Simulation summary

RbGaCr2O8 in C2/m, Sr substituting for Rb, 1 in 4 by PBEsol => energy of substitution -2.02 eV